Calculated properties

crystal	symmetry	functional	result
Ru₂ZrAl	P4/mmm	r²SCAN	field gradient Vzz (Ru) -6.78 ×10²¹ V/m²; field gradient's asymmetry (Ru) 0.22; quadrupole coupling size (Ru) 75.4 MHz; highest NQR line (Ru) 22.4 MHz; field gradient Vzz (Zr) 2.47 ×10²¹ V/m²; field gradient's asymmetry (Zr) 0.00
LiGa(SO₄)₂	C2/m	r²SCAN	nearest neighbours (S–O) 1.43 Å; nearest neighbours (Ga–O) 1.92 Å; nearest neighbours (Li–O) 1.95 Å
NH₄HF₂	Pmna	r²SCAN+rVV10	elastic constant (C11) 49.7 GPa; elastic constant (C12) 18.8 GPa; elastic constant (C13) 22.9 GPa; elastic constant (C22) 34.6 GPa; elastic constant (C23) 24.0 GPa; elastic constant (C33) 53.6 GPa
RbTaB₂O₆	Pmn2₁	r²SCAN shifted to the HSE06 gap	onset of direct absorption at 1 per μm 5.80 eV; theoretical onset above band gap 0.64 eV; onset of direct absorption at 10 per μm 6.10 eV; direct absorption at 589 nm 0.00 per μm; efficiency of an ideal solar cell 0.5 μm thick by direct absorption 0.0 %
Bi5TiNbWO15	C2	r²SCAN	electrons per atom (filled shells, Bi 6s) 1.8; band centre from the valence band top (filled shells, Bi 6s) -8.03 eV; electrons per atom (filled shells, Bi 6p) 1.3; band centre from the valence band top (filled shells, Bi 6p) -3.52 eV; electrons per atom (filled shells, Ti 3d) 2.0; band centre from the valence band top (filled shells, Ti 3d) -3.08 eV
Ta₃Nb₂Mo	P2₁/m	r²SCAN	interband ε2 (3 eV) 20; interband ε2 (5 eV) 19
Cs₂SeF₆	P3̄m1	r²SCAN	field gradient Vzz (Cs) 1.72 ×10²¹ V/m²; field gradient's asymmetry (Cs) 0.00; quadrupole coupling size (Cs) 0.142 MHz; highest NQR line (Cs) 0.030 MHz; field gradient Vzz (Se) 0.28 ×10²¹ V/m²; field gradient's asymmetry (Se) 0.00
C₁₆H₃₀NiO₆	P1̄	r²SCAN+rVV10 shifted to the HSE06 gap	refractive index at long wavelengths 1.64; electronic permittivity 2.70; refractive index at 589 nm 1.67; birefringence at long wavelengths 0.195; birefringence at 589 nm 0.229; Abbe number 30
C26H20B2Br2N4O4	P-1	r²SCAN+rVV10	electron density of states mass 9.4 m_e; effective density of conduction states at 300 K 7.2e+20 per cm³; distance to the next conduction band 1.89 eV; hole mass 4.3 m_e; hole density of states mass 4.9 m_e; effective density of valence states at 300 K 2.7e+20 per cm³
LaAg₂In₃	Immm	r²SCAN	reflectance (450 nm) 59 %; reflectance (550 nm) 64 %; reflectance (633 nm) 69 %; reflectance (650 nm) 69 %
SrMgAu₂Zn	I4̄m2	r²SCAN	states at the Fermi level 0.45 per eV per atom
C5H8BrCuF2NO2	P21/m	r²SCAN+rVV10	mean Bader basin volume (N) 12.3 Å³; mean Bader basin volume (H) 3.7 Å³; mean Bader basin volume (Cu) 10.7 Å³; mean Bader basin volume (C) 10.1 Å³; mean Bader basin volume (O) 17.4 Å³; mean Bader basin volume (Br) 33.2 Å³